DFT results

BaHCl, (100) thin film, about 9 Å thick, with Sr for the outermost Ba by HSE06@PBE => CBM depth below vacuum 1.2 eV
TiPI [P3m1], 2D slab, 4 layers by LDA (remark: doubtful) => vacuum work function 3.8 eV
MgSnAs₂ [R3m] by PBEsol => min. optical phonon freq. at Γ (imag. as negative) 45.04 cm-1
ordered Ga₀.₅Al₀.₅Bi [P4̄m2], substitutional germanium on the gallium site (Ge_Ga), 1 in 8 by PBEsol (remark: doubtful) => ΔE_sub 0.6 eV